Calculated properties

Calculations on Au2In4Sn in No. 107 with PET-OMat-S (machine-learned potential) (remark: without LO-TO splitting) yield a top optical phonon of 100 cm-1.